DFT results

Mg5AgZn2 (Fmmm), Al substituting for Zn, 1 in 8 / r2SCAN+SOC / D(E) averaged from about 0.4 eV below to about 0.4 eV above EF: 0.316 states/eV per atom
Al2 Au3 Ni1 Zr2 (P3m1) / MACE-MPA-0 (machine-learned potential) / C44: 63.05 GPa / polycrystalline Poisson's ratio ν (Hill average): 0.316
Ag1 O6 Sb1 Sr2 (I4/m) / DFT-PBEsol (remark: doubtful) / average high-frequency dielectric constant: 7.573 / zero-frequency electronic refractive index (directional average): 2.752
Al3 Ca2 Pt1 (R-3m) / DFT-PBEsol / E_form: -0.63 eV atom⁻¹
Ti2Nb2GaC3 (P63/mmc) / HISS / D(E) averaged from about 0.4 eV below to about 0.4 eV above EF: 0.340 states/eV per atom
Cd4HgZn3Se8 (P3m1), Sb substituting for Se (site 4 of 8), 1 in 24 / MS1 (remark: doubtful: the moment doesn't fit the electron count, so bands are partly filled on this k-mesh) / calculated HOMO-LUMO energy gap ΔEHL: 0.000 eV
Te3 Ti1 Zr1 (P-1), Br_Te defect (4-fold site), 1 out of 18 / DFT (r2SCAN) / substitution energy: 0.00 eV
CrMnAl2, (110) film, about 10 Å thick, with Cd for the outermost Al / DFT-PBEsol / D(E) averaged from about 0.2 eV below to about 0.2 eV above EF: 0.606 states/eV per atom
Ti3RuZn2 (P4/mmm), (101) surface, 8.8 Å film / WC (remark: doubtful: it includes the strain energy of another functional's geometry) / surface energy: 2.34 J m-2
Ti5Ru4Cu (P4/m), neutral Ru vacancy, 30-atom cell, from the pure elements / DFT-PBEsol / formation enthalpy: 2.63 eV
Li4RuH6 (R-3c), neutral O interstitial, 44-atom cell, from the pure elements / DFT-PBEsol / formation enthalpy: -2.46 eV
FeB-type ZrGe, Ga_Ge defect, 1 out of 16 / hybrid DFT (HSE06) (remark: doubtful: it includes the strain energy of another functional's geometry) / substitution energy: 0.10 eV
Bi2 Li3 Tb1 (P-3m1) / DFT (r2SCAN) / E_form: -0.84 eV atom⁻¹
Al5 Ga1 In2 N8 (Cm), neutral Ga_i defect, 32-atom supercell, elemental reference states / DFT (LDA) (remark: doubtful: it includes the strain energy of another functional's geometry) / formation enthalpy: 6.89 eV
As2 K3 Na2 Rb1 (P3m1) / DFT-PBEsol / bulk elastic modulus: 16 GPa
B2 Ru1 (Pmmn), Cu_Ru defect, 1 out of 8 / MACE-MPA-0 (machine-learned potential) / substitution energy: 2.55 eV